DFT results

Ba2CaWO6 (C2/m), electrons as charge carriers by r2SCAN + SOC -> Seebeck coefficient (1e+18 cm⁻³ doping, 300 K) -596 uV/K, Seebeck coefficient (1e+19 cm⁻³ doping, 300 K) -399 uV/K, Seebeck coefficient (1e+20 cm⁻³ doping, 300 K) -212 uV/K, Seebeck coefficient (1e+21 cm⁻³ doping, 300 K) -72 uV/K
Sc2O3 (R-3c), electrons by r2SCAN + SOC -> Seebeck coefficient (1e+18 cm⁻³ doping, 300 K) -755 uV/K, Seebeck coefficient (1e+19 cm⁻³ doping, 300 K) -557 uV/K, Seebeck coefficient (1e+20 cm⁻³ doping, 300 K) -360 uV/K, Seebeck coefficient (1e+21 cm⁻³ doping, 300 K) -176 uV/K
Li2AlO(BO3) (P2_1/c), electrons as charge carriers by r2SCAN + SOC -> Seebeck coefficient (1e+18 cm⁻³ doping, 300 K) -421 uV/K, Seebeck coefficient (1e+19 cm⁻³ doping, 300 K) -229 uV/K, Seebeck coefficient (1e+20 cm⁻³ doping, 300 K) -77 uV/K
AgGaTe2 (I-42d), holes by HSE06 + SOC -> Seebeck coefficient (1e+18 cm⁻³ doping, 300 K) 370 uV/K, Seebeck coefficient (1e+19 cm⁻³ doping, 300 K) 199 uV/K, Seebeck coefficient (1e+20 cm⁻³ doping, 300 K) 92 uV/K, Seebeck coefficient (1e+21 cm⁻³ doping, 300 K) 29 uV/K
CsTmS2 (R-3m), electrons as charge carriers by HSE06 -> Seebeck coefficient (1e+18 cm⁻³ doping, 300 K) -505 uV/K, Seebeck coefficient (1e+19 cm⁻³ doping, 300 K) -309 uV/K, Seebeck coefficient (1e+20 cm⁻³ doping, 300 K) -132 uV/K, Seebeck coefficient (1e+21 cm⁻³ doping, 300 K) -34 uV/K
Ba2ZnN2 (I4/mmm), electrons by r2SCAN + SOC (remark: The undoped crystal's own electrons and holes change the coefficient by 10 μV/K or more up to 10¹⁸ per cm³ at 600 K and up to 10¹⁹ at 900 K, and the second set's often at heavier doping and lower temperature too. Those values hang on the gap, and on giving electrons and holes the same relaxation time. r2SCAN usually makes a gap too narrow. HSE06 gives these bands a gap of 1.21 eV) -> Seebeck coefficient (1e+18 cm⁻³ doping, 300 K) -537 uV/K, Seebeck coefficient (1e+19 cm⁻³ doping, 300 K) -340 uV/K, Seebeck coefficient (1e+20 cm⁻³ doping, 300 K) -155 uV/K, Seebeck coefficient (1e+21 cm⁻³ doping, 300 K) -40 uV/K
AgZn2AlSe4 (I-42m), valence-band holes by r2SCAN + SOC -> Seebeck coefficient (1e+18 cm⁻³ doping, 300 K) 506 uV/K, Seebeck coefficient (1e+19 cm⁻³ doping, 300 K) 316 uV/K, Seebeck coefficient (1e+20 cm⁻³ doping, 300 K) 164 uV/K, Seebeck coefficient (1e+21 cm⁻³ doping, 300 K) 74 uV/K
CaSnS2F (P4/nmm), electrons as charge carriers by r2SCAN + SOC (remark: The undoped crystal's own electrons and holes change the coefficient by 10 μV/K or more up to 10²¹ per cm³ at 300 K, up to 10²¹ at 600 K and up to 10²¹ at 900 K, and the second set's often at heavier doping and lower temperature too. Those values hang on the overlap, and on giving electrons and holes the same relaxation time. r2SCAN can close a real gap) -> Seebeck coefficient (1e+18 cm⁻³ doping, 300 K) -3 uV/K, Seebeck coefficient (1e+19 cm⁻³ doping, 300 K) -3 uV/K, Seebeck coefficient (1e+20 cm⁻³ doping, 300 K) -3 uV/K, Seebeck coefficient (1e+21 cm⁻³ doping, 300 K) -2 uV/K
La3AsS6 (Cmc2_1), valence-band holes by r2SCAN + SOC -> Seebeck coefficient (1e+18 cm⁻³ doping, 300 K) 611 uV/K, Seebeck coefficient (1e+19 cm⁻³ doping, 300 K) 413 uV/K, Seebeck coefficient (1e+20 cm⁻³ doping, 300 K) 222 uV/K, Seebeck coefficient (1e+21 cm⁻³ doping, 300 K) 61 uV/K
NaMgSb (P4/nmm), electrons by HSE06 + SOC -> Seebeck coefficient (1e+18 cm⁻³ doping, 300 K) -497 uV/K, Seebeck coefficient (1e+19 cm⁻³ doping, 300 K) -301 uV/K, Seebeck coefficient (1e+20 cm⁻³ doping, 300 K) -127 uV/K, Seebeck coefficient (1e+21 cm⁻³ doping, 300 K) -35 uV/K
BaMgGe (P4/nmm), valence-band holes by HSE06 + SOC -> Seebeck coefficient (1e+18 cm⁻³ doping, 300 K) 14 uV/K, Seebeck coefficient (1e+19 cm⁻³ doping, 300 K) 14 uV/K, Seebeck coefficient (1e+20 cm⁻³ doping, 300 K) 16 uV/K, Seebeck coefficient (1e+21 cm⁻³ doping, 300 K) 21 uV/K
Ba4ZrTi3O12 (I4mm), holes by HSE06 + SOC -> Seebeck coefficient (1e+18 cm⁻³ doping, 300 K) 634 uV/K, Seebeck coefficient (1e+19 cm⁻³ doping, 300 K) 437 uV/K, Seebeck coefficient (1e+20 cm⁻³ doping, 300 K) 245 uV/K, Seebeck coefficient (1e+21 cm⁻³ doping, 300 K) 80 uV/K
AgZr2(PO4)3 (R-3c), electrons as charge carriers by HSE06 + SOC (remark: The electrons are so heavy that they may hop rather than move in bands, which the calculation assumes) -> Seebeck coefficient (1e+18 cm⁻³ doping, 300 K) -722 uV/K, Seebeck coefficient (1e+19 cm⁻³ doping, 300 K) -524 uV/K, Seebeck coefficient (1e+20 cm⁻³ doping, 300 K) -325 uV/K, Seebeck coefficient (1e+21 cm⁻³ doping, 300 K) -125 uV/K
BaSr2CaSb2O (I4mm), electrons as charge carriers by r2SCAN + SOC -> Seebeck coefficient (1e+18 cm⁻³ doping, 300 K) -345 uV/K, Seebeck coefficient (1e+19 cm⁻³ doping, 300 K) -163 uV/K, Seebeck coefficient (1e+20 cm⁻³ doping, 300 K) -49 uV/K
SrCF (C2/m), electrons by r2SCAN + SOC -> Seebeck coefficient (1e+18 cm⁻³ doping, 300 K) -563 uV/K, Seebeck coefficient (1e+19 cm⁻³ doping, 300 K) -366 uV/K, Seebeck coefficient (1e+20 cm⁻³ doping, 300 K) -179 uV/K, Seebeck coefficient (1e+21 cm⁻³ doping, 300 K) -58 uV/K
Ba2TaO3N (Cmcm), holes by HSE06 + SOC -> Seebeck coefficient (1e+18 cm⁻³ doping, 300 K) 527 uV/K, Seebeck coefficient (1e+19 cm⁻³ doping, 300 K) 329 uV/K, Seebeck coefficient (1e+20 cm⁻³ doping, 300 K) 135 uV/K, Seebeck coefficient (1e+21 cm⁻³ doping, 300 K) 20 uV/K
BaSrMgAsP (Cmc2_1), valence-band holes by HSE06 + SOC -> Seebeck coefficient (1e+18 cm⁻³ doping, 300 K) 440 uV/K, Seebeck coefficient (1e+19 cm⁻³ doping, 300 K) 253 uV/K, Seebeck coefficient (1e+20 cm⁻³ doping, 300 K) 125 uV/K, Seebeck coefficient (1e+21 cm⁻³ doping, 300 K) 51 uV/K
rhombohedral Ca3SiO5, valence-band holes by r2SCAN + SOC -> Seebeck coefficient (1e+18 cm⁻³ doping, 300 K) 700 uV/K, Seebeck coefficient (1e+19 cm⁻³ doping, 300 K) 501 uV/K, Seebeck coefficient (1e+20 cm⁻³ doping, 300 K) 304 uV/K, Seebeck coefficient (1e+21 cm⁻³ doping, 300 K) 112 uV/K
BaCuScSe3 (Cmcm), holes by r2SCAN + SOC (remark: The undoped crystal's own electrons and holes change the coefficient by 10 μV/K or more up to 10¹⁸ per cm³ at 900 K, and the second set's often at heavier doping and lower temperature too. Those values hang on the gap, and on giving electrons and holes the same relaxation time. r2SCAN usually makes a gap too narrow. HSE06 gives these bands a gap of 1.37 eV) -> Seebeck coefficient (1e+18 cm⁻³ doping, 300 K) 431 uV/K, Seebeck coefficient (1e+19 cm⁻³ doping, 300 K) 240 uV/K, Seebeck coefficient (1e+20 cm⁻³ doping, 300 K) 99 uV/K, Seebeck coefficient (1e+21 cm⁻³ doping, 300 K) 39 uV/K
SrGeO3 (C2/c), valence-band holes by HSE06 + SOC -> Seebeck coefficient (1e+18 cm⁻³ doping, 300 K) 688 uV/K, Seebeck coefficient (1e+19 cm⁻³ doping, 300 K) 490 uV/K, Seebeck coefficient (1e+20 cm⁻³ doping, 300 K) 297 uV/K, Seebeck coefficient (1e+21 cm⁻³ doping, 300 K) 131 uV/K
BaPd2P4 (I4/mmm), electrons as charge carriers by r2SCAN + SOC (remark: The undoped crystal's own electrons and holes change the coefficient by 10 μV/K or more up to 10²¹ per cm³ at 300 K, up to 10²¹ at 600 K and up to 10²¹ at 900 K, and the second set's often at heavier doping and lower temperature too. Those values, of which some even have their sign reversed, hang on the overlap, and on giving electrons and holes the same relaxation time. r2SCAN can close a real gap. HSE06 gives these bands no gap) -> Seebeck coefficient (1e+18 cm⁻³ doping, 300 K) 23 uV/K, Seebeck coefficient (1e+19 cm⁻³ doping, 300 K) 23 uV/K, Seebeck coefficient (1e+20 cm⁻³ doping, 300 K) 23 uV/K, Seebeck coefficient (1e+21 cm⁻³ doping, 300 K) 13 uV/K
NbIrSi (Pnma), holes by r2SCAN + SOC (remark: The undoped crystal's own electrons and holes change the coefficient by 10 μV/K or more up to 10²¹ per cm³ at 300 K, up to 10²¹ at 600 K and up to 10²¹ at 900 K, and the second set's often at heavier doping and lower temperature too. Those values, of which some even have their sign reversed, hang on the overlap, and on giving electrons and holes the same relaxation time. HSE06 gives these bands no gap) -> Seebeck coefficient (1e+18 cm⁻³ doping, 300 K) 0 uV/K, Seebeck coefficient (1e+19 cm⁻³ doping, 300 K) 0 uV/K, Seebeck coefficient (1e+20 cm⁻³ doping, 300 K) -1 uV/K, Seebeck coefficient (1e+21 cm⁻³ doping, 300 K) -2 uV/K
ordered BeSn0.5Si0.5As2 (I-4), valence-band holes by r2SCAN + SOC (remark: The undoped crystal's own electrons and holes change the coefficient by 10 μV/K or more up to 10¹⁸ per cm³ at 900 K, and the second set's often at heavier doping and lower temperature too. Those values hang on the gap, and on giving electrons and holes the same relaxation time. r2SCAN usually makes a gap too narrow. HSE06 gives these bands a gap of 1.20 eV) -> Seebeck coefficient (1e+18 cm⁻³ doping, 300 K) 368 uV/K, Seebeck coefficient (1e+19 cm⁻³ doping, 300 K) 204 uV/K, Seebeck coefficient (1e+20 cm⁻³ doping, 300 K) 97 uV/K, Seebeck coefficient (1e+21 cm⁻³ doping, 300 K) 36 uV/K
CuMg14AlO16 (P4/mmm), valence-band holes by r2SCAN + SOC (remark: The undoped crystal's own electrons and holes change the coefficient by 10 μV/K or more up to 10¹⁹ per cm³ at 900 K, and the second set's often at heavier doping and lower temperature too. Those values, of which some even have their sign reversed, hang on the gap, and on giving electrons and holes the same relaxation time. r2SCAN usually makes a gap too narrow. HSE06 gives these bands a gap of 2.36 eV) -> Seebeck coefficient (1e+18 cm⁻³ doping, 300 K) 699 uV/K, Seebeck coefficient (1e+19 cm⁻³ doping, 300 K) 500 uV/K, Seebeck coefficient (1e+20 cm⁻³ doping, 300 K) 300 uV/K, Seebeck coefficient (1e+21 cm⁻³ doping, 300 K) 86 uV/K
SrZn2WN4 (I-42m), valence-band holes by r2SCAN + SOC -> Seebeck coefficient (1e+18 cm⁻³ doping, 300 K) 606 uV/K, Seebeck coefficient (1e+19 cm⁻³ doping, 300 K) 409 uV/K, Seebeck coefficient (1e+20 cm⁻³ doping, 300 K) 222 uV/K, Seebeck coefficient (1e+21 cm⁻³ doping, 300 K) 100 uV/K
C2H6N4NaO4P (C2/c), electrons as charge carriers by HSE06 + SOC -> Seebeck coefficient (1e+18 cm⁻³ doping, 300 K) -584 uV/K, Seebeck coefficient (1e+19 cm⁻³ doping, 300 K) -386 uV/K, Seebeck coefficient (1e+20 cm⁻³ doping, 300 K) -193 uV/K, Seebeck coefficient (1e+21 cm⁻³ doping, 300 K) -47 uV/K
orthorhombic perovskite SrZrO3 (Pnma), valence-band holes by r2SCAN + SOC -> Seebeck coefficient (1e+18 cm⁻³ doping, 300 K) 798 uV/K, Seebeck coefficient (1e+19 cm⁻³ doping, 300 K) 600 uV/K, Seebeck coefficient (1e+20 cm⁻³ doping, 300 K) 402 uV/K, Seebeck coefficient (1e+21 cm⁻³ doping, 300 K) 206 uV/K
ordered GeTe0.25Se0.75 (R3m), valence-band holes by HSE06 + SOC -> Seebeck coefficient (1e+18 cm⁻³ doping, 300 K) 386 uV/K, Seebeck coefficient (1e+19 cm⁻³ doping, 300 K) 220 uV/K, Seebeck coefficient (1e+20 cm⁻³ doping, 300 K) 85 uV/K, Seebeck coefficient (1e+21 cm⁻³ doping, 300 K) 36 uV/K
BaCaSi (P4/nmm), valence-band holes by HSE06 + SOC -> Seebeck coefficient (1e+18 cm⁻³ doping, 300 K) 560 uV/K, Seebeck coefficient (1e+19 cm⁻³ doping, 300 K) 367 uV/K, Seebeck coefficient (1e+20 cm⁻³ doping, 300 K) 199 uV/K, Seebeck coefficient (1e+21 cm⁻³ doping, 300 K) 59 uV/K
ordered ZnSnSb1.5As0.5 (C2), valence-band holes by r2SCAN + SOC (remark: The undoped crystal's own electrons and holes change the coefficient by 10 μV/K or more up to 10¹⁸ per cm³ at 300 K, up to 10¹⁹ at 600 K and up to 10²⁰ at 900 K, and the second set's often at heavier doping and lower temperature too. Those values, of which some even have their sign reversed, hang on the gap, and on giving electrons and holes the same relaxation time. r2SCAN usually makes a gap too narrow. HSE06 gives these bands a gap of 0.35 eV) -> Seebeck coefficient (1e+18 cm⁻³ doping, 300 K) 126 uV/K, Seebeck coefficient (1e+19 cm⁻³ doping, 300 K) 171 uV/K, Seebeck coefficient (1e+20 cm⁻³ doping, 300 K) 70 uV/K
Ca2Ti2SnO8 (C2/m), holes by r2SCAN + SOC -> Seebeck coefficient (1e+18 cm⁻³ doping, 300 K) 768 uV/K, Seebeck coefficient (1e+19 cm⁻³ doping, 300 K) 570 uV/K, Seebeck coefficient (1e+20 cm⁻³ doping, 300 K) 372 uV/K, Seebeck coefficient (1e+21 cm⁻³ doping, 300 K) 184 uV/K
BaIn (Cmcm), electrons as charge carriers by r2SCAN + SOC (remark: The undoped crystal's own electrons and holes change the coefficient by 10 μV/K or more up to 10²¹ per cm³ at 300 K, up to 10²¹ at 600 K and up to 10²¹ at 900 K, and the second set's often at heavier doping and lower temperature too. Those values, of which some even have their sign reversed, hang on the overlap, and on giving electrons and holes the same relaxation time. r2SCAN can close a real gap. HSE06 gives these bands no gap) -> Seebeck coefficient (1e+18 cm⁻³ doping, 300 K) 6 uV/K, Seebeck coefficient (1e+19 cm⁻³ doping, 300 K) 6 uV/K, Seebeck coefficient (1e+20 cm⁻³ doping, 300 K) 5 uV/K, Seebeck coefficient (1e+21 cm⁻³ doping, 300 K) -18 uV/K